We ran DFT-PBE on Ba₂SiTe₄ [P2₁/m, no. 11] and found that its formation energy is -1.08 eV/atom.
When BaCoON [P3₁, no. 144] is calculated with r2SCAN+rVV10, the density is 5.77 g/cm³, the energy above competing phases is 183 meV/atom and the cohesive energy is 4.96 eV/atom.
We ran r2SCAN+U+rVV10 on RbBa₂Cr₂F₁₁ [I4/mmm, no. 139] and found that its magnetic moment is 0.00 μB/atom.
We ran DFT-r2SCAN on CuMnO(SO₄) [C2/m, no. 12] and found that its largest atomic moment is 3.95 μB, its magnetisation is 0.45 T and its lead of parallel spins over the best other order is 6 meV per magnetic atom.